SCAN gives Zn3Cd2S2Te3 in Cm an effective mass of electrons of 0.11 m0.
MS1 gives InAl5As3Sb3 in P3m1 an effective mass of electrons of 0.11 m0.